Computed values

Calculations on Mn₂SiN [P6₃/mmc, #194] with r2SCAN yield a formation energy from the elements of -0.35 eV atom⁻¹.
Calculations on WYN₃ [Pnma, #62] (spin-restricted) with r2SCAN yield a volume per atom of 14.8 Å³/atom.
Calculations on CsFe3Mo2O11 [P321] with r2SCAN+U yield a density ρ of 4.06 g/cm3 and an energy above the convex hull of competing phases of 83 meV per atom.
With HSE06, we obtain for VO [P6₃/mmc, #194] a calculated smallest direct gap of 3.40 eV, a density ρ of 5.65 g/cm3 and an energy above the convex hull of competing phases of 28 meV per atom. Experimentally, VO (Fm-3m) has a density of 5.76 g/cm³ (288 to 298 K).
Calculations on TaTi₂GaO₈ [Pc, #7] with r2SCANh yield a formation energy from the elements of -3.03 eV atom⁻¹.
Calculations on Tc₂LaLiO₆ [R3, #146] with HSE06 yield a calculated smallest direct gap of 2.70 eV, a density ρ of 6.27 g/cm3 and an energy above the convex hull of competing phases of 48 meV per atom.
Calculations on CaSi₂Sb [P-1, #2] with r2SCAN yield a volume per atom of 26.0 Å³/atom.
Calculations on SrCuSb2O5 [P-1] with r2SCAN yield a formation energy from the elements of -1.74 eV atom⁻¹.
Calculations on Sr2Sn [Pnma] (temperature: 300, carriers: electrons, doping: 19) with AMSET in r2SCAN with spin-orbit coupling yield an AMSET electron drift mobility at room temperature of 143 cm² V⁻¹ s⁻¹, a S (AMSET, ne = 10¹⁹ cm⁻³, T = 300 K) of -171 μV K⁻¹ and an AMSET-calculated power factor (PF) at room temperature, maximised over electron concentration of 14.3 μW/(cm K²).
With r2SCAN, we obtain for CsRbNiIrO6 [R-3m] (remark: the magnetic order is undecided) a magnetization M of 0.00 μB/atom.
With r2SCAN, we obtain for famatinite-type Ga₃InN₄ a magnetization M of 0.00 μB/atom.
Calculations on AcTlS₂ [P4/mmm, #123] with HSE06 yield a calculated VBM–CBM gap of 0.50 eV.